Simulation summary

crystal & symmetry & theory & remark & ω$_{max}$(Γ) [cm^-1] \\
\hline
TlZnCsF$_4$ & I4mm, #107 & LDA & without LO-TO splitting & 408 \\